First-principles data

Compound  System  Functional  Remark  Log10 of the uptake rate on Cu(111) over that on SiOCH (250 °C)
pristine Cu(111) against a methylated amorphous SiO2 model of SiOCH bearing 2.8 Si-CH3 and 1.4 OH groups per nm²  initial uptake of bis(ethylcyclopentadienyl)ruthenium after the inhibitor 2,2,6,6-tetramethyl-3,5-heptanedione (enol) (100 Pa; a layer with a one-molecule gap in each cell wherever it stays), 10 Pa precursor partial pressure  transition-state theory on optB88-vdW//r²SCAN+rVV10 (no better than guessing on published processes)  r2SCAN+rVV10 missed its lab check on sticking probabilities; first steps on ideal surfaces, not a film's selectivity; one patch of a glass that a learned potential made; the slab may have a lower form; this approach missed its lab check on selectivity; uptake on Cu(111) may be too high; uptake on SiOCH may be too high  7.6